First-principles data

## OH-covered monoclinic HfO$_{2}$($\bar{1}$11) (2.3 terminal OH nm⁻², 2.3 bridging OH nm⁻²), band of the antisymmetric Hf-O stretch of O bonded to two Hf (mixed with the antisymmetric Hf-O stretch of O bonded to three Hf; one mode per cell) at the reacting site after the step (O)2HfCl2* + H2O → (O)2HfCl(OH)* + HCl (earlier: HfCl4 binds at O-H and loses Cl as HCl, then the grafted group loses Cl as HCl to another O-H), 1.3 nm² cell
PBEsol results
remark: not checked against measurements; the product may have lower forms; rough, from few k-points
infrared intensity (per cell, summed over both in-plane directions): 770 km/mol

## amorphous InGaZnO$_{4}$ (a-InGaZnO$_{4}$), O atom (neighbours Zn at 2.02 Å (which has 5 O), In at 2.22 Å (6 O), In at 2.24 Å (6 O), In at 2.32 Å (6 O); 2.56 Å from the defect) at interstitial H (charge -1; as H on metal; nearest metals Ga at 1.6 Å, In at 2.5 Å, In at 2.8 Å, In at 3.1 Å and Ga at 3.2 Å)
r2SCAN ΔSCF results
remark: not checked against measurements; a learned potential made the glass; usually not the lowest form at this charge; without the cell's charged background, about 0.2 eV higher per unit of positive charge
core-level O 1s binding-energy shift (relative to its element's mean in the defect-free film): -0.68 eV

## Cu at the Σ3 (111)[1-10] symmetric tilt grain boundary (coherent twin) in fcc Ir, substituting for Ir, 3.12 solute atoms per nm²
r2SCAN + Landauer transport results
remark: this method missed its lab check on pure metals' clean boundaries; may not be converged
specific resistance added to the clean boundary's: 0.215 fΩ m²
specific resistance: 0.313 fΩ m²
mean electron reflection probability: 37.2 %
Landauer conductance per area: 1.188 ×10¹⁵ S/m²

## α-cristobalite SiO$_{2}$(101) with a single-silanol density of 4.9 nm⁻², band of the symmetric Si-O stretch of O bonded to two Si (mixed with the skeletal bend at Si bonded to C and three O; motion of the slab's own bonds; one mode per cell) at the reacting site after the step O-H* + Si(nPr)(OMe)3 → O-Si(nPr)(OMe)2* + MeOH, 1.6 nm² cell
PBEsol results
remark: not checked against measurements; the product may have lower forms; less sure, as it couples to atoms that were held
infrared intensity (per cell, field normal to the surface): 3.5 km/mol

## reaction Mo(PhEt)2* → Mo(PhEt)* + PhEt* on Mo(110) precovered with 9.1 H per nm², 1.75 nm² cell, PhEt: ethylbenzene
harmonic transition-state theory on r2SCAN+rVV10//rev-vdW-DF2 results
remark: the same calculation in rev-vdW-DF2 missed its lab check on clean surfaces' barriers; the path may rise further; only an estimate, as no saddle converged; may be too fast, as any rise to the separated fragments isn't counted
log10 of the forward rate constant in s⁻¹ (200 °C): 1.9
log10 of the forward rate constant in s⁻¹ (300 °C): 3.7
log10 of the forward rate constant in s⁻¹ (400 °C): 5.0

## wurtzite AlN with Ca on 8.33% of the cation sites and Si on 8.33% of the cation sites, stress-free, one quasi-random Al40Ca4Si4N48 cell
PBEsol results
static permittivity perpendicular to c (at fixed strain): 8.93
static permittivity along c (at fixed strain): 10.65

## CNH adsorbed on the ScSi (010) face terminated by scandium and silicon (c axis shortest, b axis longest)
optB88-vdW//rev-vdW-DF2 results
remark: the same calculation in rev-vdW-DF2 missed its lab check
formation energy (against CH4(g), NH3(g) and H2(g)): 1.29 eV

## amorphous Si$_{2}$N$_{2}$O with surface coverages of 1.7 nm⁻² for NH$_{2}$, 3.4 nm⁻² for OH and 3.4 nm⁻² for NH, PH3 adsorbed, 1.18 nm² cell
HSE06-D3(BJ)//r2SCAN+rVV10 results
remark: not checked against measurements; one patch of a glass that a learned potential made; the slab has a lower form
molecular adsorption energy (negative if bound): -0.41 eV

## wet-etch step in which aqueous F⁻ breaks the Si-N bond of the SiCN cluster model Si(CH$_{3}$)(NH$_{2}$)$_{2}$-NHSiH$_{3}$, 3 further explicit waters, etchant at 1 mol/L, associative path
DLPNO-CCSD(T)/CBS//B3LYP-D4 plus ωB97M-V/SMD solvation results
remark: this method missed its lab check; ωB97M-V's Si-N barriers are far below those from measured etch rates
Gibbs energy barrier at 25 °C (largest rise from the reactants or any minimum reached first): 94.5 kJ/mol
log10 of the Eyring rate per bond in s⁻¹ (25 °C, 1 mol/L of etchant): -3.8

## antipolar orthorhombic (Pbca) Hf0.5Zr0.5O2 with Mg on 3.12% of the cation sites and compensating vacancies on 1.56% of the O sites, stress-free, one quasi-random Zr16Hf15MgO63 cell
PBEsol results
remark: not checked against measurements
computed band gap (counting any defect levels): 3.81 eV

## gas-phase dissociation Mo(NtBu)Me2⁺ → Mo(NtBu)Me + CH3⁺
ωB97M-V//ωB97X-D3(BJ) results
remark: not checked against measurements
dissociation energy at 0 K: 6.01 eV

## RhSi(001) in Pnma, orthorhombic, outer planes as cut: Rh/Si/Si/Rh at depths of 0.0/0.9/1.7/2.6 Å, axes: 5.6 × 3.1 × 6.4 Å
optB88-vdW//rev-vdW-DF2 results
remark: not checked against measurements
work function: 4.84 eV